Simulation summary

Zn2Cd2MgO5 in I-4m2, no. 119; MACE-MPA-0 (machine-learned potential); shear modulus (Hill average): 29.97 GPa; Young's modulus (Hill average): 82.17 GPa; elastic constant C11: 163.5 GPa; elastic constant C12: 57.51 GPa; elastic constant C13: 95.94 GPa; elastic constant C33: 129.2 GPa